Calculated properties

When negative charge carriers (e⁻) in Hg2CdSe2S in Cmc2_1, #36 is calculated with r2SCAN+SOC (remark: The undoped crystal's own electrons and holes change the coefficient by 10 μV/K or more up to 10¹⁸ per cm³ at 600 K and up to 10¹⁹ at 900 K, and the second set's often at heavier doping and lower temperature too. Those values hang on the gap, and on giving electrons and holes the same relaxation time. r2SCAN usually makes a gap too narrow. HSE06 gives these bands a gap of 0.54 eV), the thermopower at 900 K for a doping level of 1e+18 cm⁻³ is -98 μV K⁻¹ and the thermopower at 900 K for a doping level of 1e+19 cm⁻³ is -104 μV K⁻¹.

When negative charge carriers (e⁻) in Ba2PtHfO6 in Fm-3m, #225 is calculated with r2SCAN+SOC, the thermopower at 900 K for a doping level of 1e+18 cm⁻³ is -769 μV K⁻¹, the thermopower at 900 K for a doping level of 1e+19 cm⁻³ is -571 μV K⁻¹, the thermopower at 900 K for a doping level of 1e+20 cm⁻³ is -373 μV K⁻¹ and the thermopower at 900 K for a doping level of 1e+21 cm⁻³ is -183 μV K⁻¹.

We ran r2SCAN+SOC on electrons in Zr2TiSe6 in C2/m (remark: The undoped crystal's own electrons and holes change the coefficient by 10 μV/K or more up to 10¹⁹ per cm³ at 300 K, up to 10²⁰ at 600 K and up to 10²⁰ at 900 K, and the second set's often at heavier doping and lower temperature too. Those values, of which some even have their sign reversed, hang on the gap, and on giving electrons and holes the same relaxation time. r2SCAN usually makes a gap too narrow. HSE06 gives these bands a gap of 0.47 eV) and found that its thermopower at 900 K for a doping level of 1e+18 cm⁻³ is 47 μV K⁻¹, its thermopower at 900 K for a doping level of 1e+19 cm⁻³ is 38 μV K⁻¹, its thermopower at 900 K for a doping level of 1e+20 cm⁻³ is -60 μV K⁻¹ and its thermopower at 900 K for a doping level of 1e+21 cm⁻³ is -144 μV K⁻¹.

When negative charge carriers (e⁻) in BaGa4O7 in Pmn2_1, #31 is calculated with HSE06+SOC, the thermopower at 900 K for a doping level of 1e+18 cm⁻³ is -506 μV K⁻¹, the thermopower at 900 K for a doping level of 1e+19 cm⁻³ is -310 μV K⁻¹ and the thermopower at 900 K for a doping level of 1e+20 cm⁻³ is -134 μV K⁻¹.

When negative charge carriers (e⁻) in RbSrCl3 in Pnma, #62 is calculated with HSE06+SOC, the thermopower at 900 K for a doping level of 1e+18 cm⁻³ is -525 μV K⁻¹, the thermopower at 900 K for a doping level of 1e+19 cm⁻³ is -329 μV K⁻¹ and the thermopower at 900 K for a doping level of 1e+20 cm⁻³ is -150 μV K⁻¹.

We ran HSE06+SOC on holes in CaGa2O4 in Ama2, #40 and found that its thermopower at 900 K for a doping level of 1e+18 cm⁻³ is 710 μV K⁻¹, its thermopower at 900 K for a doping level of 1e+19 cm⁻³ is 512 μV K⁻¹, its thermopower at 900 K for a doping level of 1e+20 cm⁻³ is 316 μV K⁻¹ and its thermopower at 900 K for a doping level of 1e+21 cm⁻³ is 141 μV K⁻¹.

When electrons in KF in Fm-3m is calculated with HSE06+SOC, the thermopower at 900 K for a doping level of 1e+18 cm⁻³ is -558 μV K⁻¹, the thermopower at 900 K for a doping level of 1e+19 cm⁻³ is -361 μV K⁻¹ and the thermopower at 900 K for a doping level of 1e+20 cm⁻³ is -175 μV K⁻¹.

We ran r2SCAN+SOC on electrons in KCuThS3 in Cmcm and found that its thermopower at 900 K for a doping level of 1e+18 cm⁻³ is -656 μV K⁻¹, its thermopower at 900 K for a doping level of 1e+19 cm⁻³ is -458 μV K⁻¹, its thermopower at 900 K for a doping level of 1e+20 cm⁻³ is -265 μV K⁻¹ and its thermopower at 900 K for a doping level of 1e+21 cm⁻³ is -99 μV K⁻¹.

When holes in KMgBi in P4/nmm, #129 is calculated with r2SCAN+SOC (remark: The undoped crystal's own electrons and holes change the coefficient by 10 μV/K or more up to 10¹⁸ per cm³ at 600 K and up to 10¹⁹ at 900 K, and the second set's often at heavier doping and lower temperature too. Those values, of which some even have their sign reversed, hang on the gap, and on giving electrons and holes the same relaxation time. r2SCAN usually makes a gap too narrow. HSE06 gives these bands a gap of 0.46 eV), the thermopower at 900 K for a doping level of 1e+18 cm⁻³ is -30 μV K⁻¹, the thermopower at 900 K for a doping level of 1e+19 cm⁻³ is 346 μV K⁻¹, the thermopower at 900 K for a doping level of 1e+20 cm⁻³ is 193 μV K⁻¹ and the thermopower at 900 K for a doping level of 1e+21 cm⁻³ is 85 μV K⁻¹.

When holes in Cu2SiS3 in Cmc2_1, #36 is calculated with r2SCAN+SOC, the thermopower at 900 K for a doping level of 1e+18 cm⁻³ is 716 μV K⁻¹, the thermopower at 900 K for a doping level of 1e+19 cm⁻³ is 519 μV K⁻¹, the thermopower at 900 K for a doping level of 1e+20 cm⁻³ is 325 μV K⁻¹ and the thermopower at 900 K for a doping level of 1e+21 cm⁻³ is 162 μV K⁻¹.

We ran r2SCAN+SOC on holes in Ag2AuPS4 in Fmm2, #42 and found that its thermopower at 900 K for a doping level of 1e+18 cm⁻³ is 724 μV K⁻¹, its thermopower at 900 K for a doping level of 1e+19 cm⁻³ is 528 μV K⁻¹, its thermopower at 900 K for a doping level of 1e+20 cm⁻³ is 334 μV K⁻¹ and its thermopower at 900 K for a doping level of 1e+21 cm⁻³ is 164 μV K⁻¹.

We ran r2SCAN+SOC on negative charge carriers (e⁻) in Sr3Rh8B6 in Fmmm, #69 (remark: The undoped crystal's own electrons and holes change the coefficient by 10 μV/K or more up to 10²¹ per cm³ at 300 K, up to 10²¹ at 600 K and up to 10²¹ at 900 K, and the second set's often at heavier doping and lower temperature too. Those values, of which some even have their sign reversed, hang on the overlap, and on giving electrons and holes the same relaxation time. r2SCAN can close a real gap. HSE06 gives these bands no gap) and found that its thermopower at 900 K for a doping level of 1e+18 cm⁻³ is 2 μV K⁻¹, its thermopower at 900 K for a doping level of 1e+19 cm⁻³ is 2 μV K⁻¹, its thermopower at 900 K for a doping level of 1e+20 cm⁻³ is 3 μV K⁻¹ and its thermopower at 900 K for a doping level of 1e+21 cm⁻³ is 8 μV K⁻¹.

We ran HSE06+SOC on holes in Y2(CN2)3 in R-3c and found that its thermopower at 900 K for a doping level of 1e+18 cm⁻³ is 850 μV K⁻¹, its thermopower at 900 K for a doping level of 1e+19 cm⁻³ is 651 μV K⁻¹, its thermopower at 900 K for a doping level of 1e+20 cm⁻³ is 453 μV K⁻¹ and its thermopower at 900 K for a doping level of 1e+21 cm⁻³ is 253 μV K⁻¹.

We ran HSE06+SOC on negative charge carriers (e⁻) in K2MgCl4 in I4/mmm, #139 and found that its thermopower at 900 K for a doping level of 1e+18 cm⁻³ is -522 μV K⁻¹, its thermopower at 900 K for a doping level of 1e+19 cm⁻³ is -325 μV K⁻¹ and its thermopower at 900 K for a doping level of 1e+20 cm⁻³ is -146 μV K⁻¹.

We ran r2SCAN+SOC on negative charge carriers (e⁻) in PdBr2 in C2/c, #15 (remark: The undoped crystal's own electrons and holes change the coefficient by 10 μV/K or more up to 10¹⁹ per cm³ at 900 K, and the second set's often at heavier doping and lower temperature too. Those values hang on the gap, and on giving electrons and holes the same relaxation time. r2SCAN usually makes a gap too narrow. HSE06 gives these bands a gap of 1.84 eV) and found that its thermopower at 900 K for a doping level of 1e+18 cm⁻³ is -389 μV K⁻¹, its thermopower at 900 K for a doping level of 1e+19 cm⁻³ is -472 μV K⁻¹, its thermopower at 900 K for a doping level of 1e+20 cm⁻³ is -320 μV K⁻¹ and its thermopower at 900 K for a doping level of 1e+21 cm⁻³ is -148 μV K⁻¹.

When negative charge carriers (e⁻) in Zn4P6N12Te in I-43m, #217 is calculated with HSE06+SOC, the thermopower at 900 K for a doping level of 1e+18 cm⁻³ is -727 μV K⁻¹, the thermopower at 900 K for a doping level of 1e+19 cm⁻³ is -528 μV K⁻¹, the thermopower at 900 K for a doping level of 1e+20 cm⁻³ is -332 μV K⁻¹ and the thermopower at 900 K for a doping level of 1e+21 cm⁻³ is -153 μV K⁻¹.